First-principles data

We ran r2SCAN ΔSCF on r2SCAN+rVV10 geometries on a surface Mo atom (bonded to H, O and 10 Mo; 1.2 Å below the adsorbate-free surface's top heavy atom) beside reacted CF3COOH (split into C2F3O2 (on Mo) and H (on Mo)) on Mo(110), with half a layer of O in threefold hollows (2×1) (coverage 0.89 per nm²) (remark: its lab check passed, but had no case like this; other products may be lower) and found that its BE(Mo 3d5/2) relative to the Fermi edge with single-line experimental calibration is 228.11 eV, its Mo 3d5/2 core-level shift with respect to the substrate line is 0.22 eV, its initial-state contribution to the Mo 3d5/2 core-level shift relative to the substrate peak is 0.32 eV and its core-hole screening contribution to the Mo 3d5/2 BE shift relative to the substrate signal is -0.10 eV.